Compound & Space group & Functional & Computed band gap with spin-orbit coupling [eV] & Density [g/cm³] \\
\hline
Ag16 Al15 S24 Te8 Tl1 & P1, no. 1 & r2SCANh & 2.24 & 4.54 \\